Simulation summary

r²SCAN+SOC run on Zr₅C₃N₂ (R-3m), neutral H interstitial defect, pure-element reservoirs, 40-atom supercell (remark: doubtful: it includes the strain energy of another functional's geometry) finished: ΔE_f = 1.14 eV
PET-OMat-S (machine-learned potential) run on Rb3TaS2Se2 (Fmm2) finished: ΔE_f = -1.20 eV per atom
hybrid DFT (HSE06) run on Al4Se5S (Cm) finished: average distance d_avg from S to the 2 nearest atoms = 2.183 Å, average distance d_avg from Se to the 2 nearest atoms = 2.406 Å
r²SCAN+D3(BJ)-ATM run on AlSbSe₄ (C2/m), neutral Al vacancy, pure-element reservoirs, 36-atom supercell (remark: doubtful: it includes the strain energy of another functional's geometry) finished: ΔE_f = 3.42 eV
r²SCAN+D3(BJ) run on rock-salt HfC (Fm-3m) finished: density of states within about 0.4 eV of the Fermi energy = 0.122 states/eV per atom
PET-OMAD-S (machine-learned potential) run on Ag₃AsS₄ (Pmn2₁) finished: ΔE_f = -0.08 eV per atom
DFT (r2SCAN) run on CdSrRb₂As₂ (P-4m2), Li dopant on a Cd site, 1 of 4 replaced finished: net spin magnetisation per cell = 1 Bohr magnetons, largest on-site spin moment = 0.136 Bohr magnetons
DFT (r2SCAN) run on Bi₅AuCa₈ (I-4) finished: theoretical widest DOS gap near the Fermi level E_F = 0.680 eV, theoretical ε(lowest unoccupied) − ε(highest occupied) = 0.680 eV
hybrid DFT (HSE06) run on AlZn (P4/mmm) finished: density of states within about 0.2 eV of the Fermi energy = 0.270 states/eV per atom, average Fermi velocity = 17.02 10⁵ m/s
B3LYP run on Os4Sb4TeS3 (P1) (remark: doubtful: it includes the strain energy of another functional's geometry) finished: E_mix (ref. OsSbTe and OsSbS, both P21/c) = 47.59 meV atom⁻¹
MS0 run on B₅P₂AsSb₂ (R3m), (11-20) surface, 6.9 Å slab finished: conduction band minimum below the vacuum level = 4.58 eV
hybrid DFT (HSE06) run on ordered Ba₀.₅Sr₁.₅MgSi₂O₇ (Cm) finished: theoretical band gap = 6.31 eV
HISS run on GaBiO₃ (Pmc2₁), (010) surface, 11.8 Å slab finished: theoretical direct band gap = 3.458 eV
MACE-MPA-0 (machine-learned potential) run on In₃Sr₅ (Fmmm), Cd dopant on an In site (site 1 of 3), 1 of 12 replaced finished: substitutional energy = 0.39 eV
PET-OMat-S (machine-learned potential) run on V₂U (Fd-3m), Lu dopant on a U site, 1 of 8 replaced finished: substitutional energy = 0.48 eV
DFT (r2SCAN) run on Ni₃Nb (P6₃/mmc), (0001) surface, 8.5 Å slab finished: average nearest-neighbour interatomic distance = 2.502 Å, film thickness (nucleus to nucleus) = 6.296 Å, minimum atomic pair distance r_min = 2.484 Å